Simulation summary

| crystal | space group | functional | result |
|---|---|---|---|
| Mg3Rh2PtIn3 | P-62m | r2SCAN | EFG tensor eigenvalue Vzz for Pt 9.74 ×10²¹ V/m²; η of the EFG at Pt 0.00 |
| Hg2CrPaO6 | R-3 | r2SCAN+U | EFG tensor eigenvalue Vzz for Hg 39.9 ×10²¹ V/m²; η of the EFG at Hg 0.00; magnitude of e²qQ/h at the Hg site 374 MHz; highest ν_NQR(Hg) 187 MHz |
| tetragonal Hg2Mg2Rh | No. 139 | r2SCAN | EFG tensor eigenvalue Vzz for Hg -4.21 ×10²¹ V/m²; η of the EFG at Hg 0.00; magnitude of e²qQ/h at the Hg site 39.4 MHz; highest ν_NQR(Hg) 19.7 MHz |
| monoclinic AgAuSe | No. 12 | r2SCAN | EFG tensor eigenvalue Vzz for Au -35.7 ×10²¹ V/m²; η of the EFG at Au 0.19; magnitude of e²qQ/h at the Au site 472 MHz; highest ν_NQR(Au) 237 MHz |